crystal & symmetry & case & method & total spin population on the O atoms [electrons] & total spin population on the Ti atoms [electrons] & total spin population on the Y atoms [electrons] \\
\hline
cubic Y2O3 & Ia-3 & Ti on Y's site, charge 0, spin 1/2, on the Y site with 6 O at a mean 2.28 Å, about S6 symmetry & DD-PBE0 on HSE06 geometries & 0.07 & 0.92 & 0.01 \\